Simulation summary

Pb5(AsO4)3Cl (P63/m) / HSE06 / calculated band gap: 4.3 eV
SrSiO3 (P212121) / HSE06 / calculated band gap: 6.5 eV
barium platinum tin oxide (Ba2Pt3SnO12) (Cm) / r²SCAN / calculated band gap: 0.0 eV
silver copper aluminum sulfide (Ag2CuAlS4) (I-4) / HSE06 / calculated band gap: 0.0 eV
Cu3O6S (P21) / HSE06 / calculated band gap: 2.5 eV
rubidium sodium cadmium antimonide (RbNaCd2Sb2) (P-3m1) / r2SCAN+rVV10 / calculated band gap: 0.1 eV
cesium sodium gallium chloride (CsNaGa2Cl8) (R-3) / HSE06 / calculated band gap: 6.1 eV
NaK2OI (P4/mmm) / HSE06 / calculated band gap: 2.6 eV
Ba(H2PO2)2 (Ccce) / HSE06 / calculated band gap: 6.6 eV
intermetallic TaRu2Pt (P4/mmm) / r²SCAN / calculated band gap: 0.0 eV
barium copper tin arsenide (BaCuSnAs2) (C2/m) / HSE06 / calculated band gap: 0.0 eV
Bi2GeS4 (Pnma) / HSE06 / calculated band gap: 1.4 eV